r2SCAN run on amorphous InGaZnO₄ with a low mass density of 5.53 g cm⁻³, In atom (bonded to 5 O; 3.34 Å from the defect) at interstitial H (charge -1; as H on metal; nearest metals In at 1.9 Å, In at 2.3 Å, Ga at 3.2 Å, In at 3.2 Å and In at 3.3 Å) (remark: not checked against measurements; a learned potential made the glass; usually not the lowest form at this charge; without the cell's charged background, about 0.2 eV higher per unit of positive charge; with the core hole its sign may differ) finished: initial-state In 1s core-level shift (CLS) from the mean In binding energy in the defect-free film = -0.04 eV, In 1s BE shift (initial state only, same atom, defective minus pristine) = -0.05 eV
r2SCAN run on amorphous In-Ga oxide (In:Ga = 3:1), In atom (bonded to 6 O; 3.88 Å from the defect) at interstitial H (charge -1; as a hydroxyl; nearest metals In at 2.6 Å, In at 2.8 Å, In at 2.8 Å, In at 2.9 Å and Ga at 3.0 Å) (remark: not checked against measurements; a learned potential made the glass; the structure isn't a minimum in HSE06; it may ionize in a larger cell; metals trap two of the electrons, and in HSE06 such forms are almost never as stable as charge +1; includes a lasting rearrangement of the glass; without the cell's charged background, about 0.2 eV higher per unit of positive charge; with the core hole its sign may differ) finished: initial-state In 1s core-level shift (CLS) from the mean In binding energy in the defect-free film = 0.16 eV, In 1s BE shift (initial state only, same atom, defective minus pristine) = 0.08 eV
r2SCAN run on amorphous In-Ga-Zn-O (In:Ga:Zn = 3:1:2), In atom (bonded to 4 O and 1 H; to 4 O without the defect; 1.98 Å from the defect) at interstitial H (charge -1; as H on metal; nearest metals Zn at 1.7 Å, In at 2.0 Å, Ga at 2.9 Å, Zn at 2.9 Å and Zn at 3.2 Å) (remark: not checked against measurements; a learned potential made the glass; usually not the lowest form at this charge; without the cell's charged background, about 0.2 eV higher per unit of positive charge; with the core hole its sign may differ) finished: initial-state In 1s core-level shift (CLS) from the mean In binding energy in the defect-free film = 0.27 eV, In 1s BE shift (initial state only, same atom, defective minus pristine) = 0.18 eV
r2SCAN run on amorphous In-Ga-Zn-O (In:Ga:Zn = 10:1:1), In atom (bonded to 5 O; 2.95 Å from the defect) at interstitial H (charge -1; as H on metal; nearest metals In at 1.8 Å, In at 2.1 Å, In at 2.9 Å, In at 2.9 Å and In at 3.2 Å) (remark: not checked against measurements; a learned potential made the glass; usually not the lowest form at this charge; without the cell's charged background, about 0.2 eV higher per unit of positive charge; with the core hole its sign may differ) finished: initial-state In 1s core-level shift (CLS) from the mean In binding energy in the defect-free film = -0.33 eV, In 1s BE shift (initial state only, same atom, defective minus pristine) = 0.03 eV
r2SCAN run on glassy In₂O₃, In atom (bonded to 5 O; 3.95 Å from the defect) at an O vacancy (charge +2; the missing O was bonded to 4 In; nearest metals In at 2.2 Å, In at 2.4 Å, In at 2.4 Å, In at 2.7 Å and In at 4.0 Å) (remark: not checked against measurements; a learned potential made the glass; without the cell's charged background, about 0.2 eV higher per unit of positive charge; with the core hole its sign may differ) finished: initial-state In 1s core-level shift (CLS) from the mean In binding energy in the defect-free film = -0.14 eV, In 1s BE shift (initial state only, same atom, defective minus pristine) = -0.03 eV